Calculated properties

one N atom replacing one O atom in a-InGaZnO₄, O site with bonds of 1.90 Å to Ga, 2.13 Å to Zn, and 2.18 and 2.25 Å to In before substitution by HSE06 (relaxed in HSE06) (remark: a learned potential made the glass; not checked against measurements, and a related check on crystals missed; one site in one model) => reaction energy for filling the oxygen vacancy with ½N₂ (charge state 0 → -1, Fermi level at the CBM, negative if favorable) 0.02 eV, reaction energy for filling the oxygen vacancy with ½N₂ (charge state +2 → -1, Fermi level at the CBM, negative if favorable) -0.15 eV